Simulation summary

compound & space group & functional & average distance from the Ti site to its 8 nearest neighbors [Å] \\
\hline
TaTiW$_{2}$ & No. 12 & DFT-r2SCAN & 2.773 \\